DFT results

- a-InGaZnO$_4$ (low density, 4.75 g/cc), O atom (bonded to 1 In and 2 Ga; 3.33 Å from the defect) at interstitial H (charge +1; as a hydroxyl; nearest metals Ga at 2.3 Å, Ga at 2.6 Å, In at 2.7 Å, Ga at 2.9 Å and Ga at 3.1 Å): LAK on r2SCAN geometries (remark: such values missed their lab check; a learned potential made the glass; includes a lasting rearrangement of the glass) ¹⁷O quadrupolar coupling constant C_Q 5.33 MHz